Simulation summary

| compound | space group | system | method | O Bader charge q (ground state) [e] | change in O Bader charge relative to the perfect crystal [e] |
|---|---|---|---|---|---|
| HfZrO4 | Pc | Ta on Hf's site next to a vacancy of O, polar orthorhombic phase, Hf and Zr in alternate (001) planes, charge +1, on the O site with 2 Hf at 2.13 to 2.25 Å and 2 Zr at 2.13 to 2.26 Å, atom: O with 1 Ta at 1.93 Å, 1 Hf at 2.20 Å and 1 Zr at 2.24 Å, 1.9 Å from the defect | r²SCAN | -1.27 | 0.05 |